Computed values

C10H14Cl2N4O7P2 (C2/c)
functional: r2SCAN+rVV10
nearest neighbours (H–N): 1.02 Å
nearest neighbours (H–O): 1.02 Å
nearest neighbours (C–H): 1.08 Å
nearest neighbours (C–N): 1.32 Å
nearest neighbours (C–C): 1.37 Å
nearest neighbours (P–O): 1.50 Å

PaTh₂N₃ (C2/m, #12)
functional: HSE06
theoretical band gap with spin-orbit coupling: 0.00 eV